DFT results

SnSSe, free-standing 2D crystal / PBE / a-axis length: 3.779 angstrom / average nearest-neighbor distance: 2.654 angstrom / separation of the outermost nuclei along the surface normal: 3.071 angstrom / distance from sulfur to the closest atom in its first coordination shell: 2.624 angstrom / largest S–ligand distance in the first coordination shell: 2.624 angstrom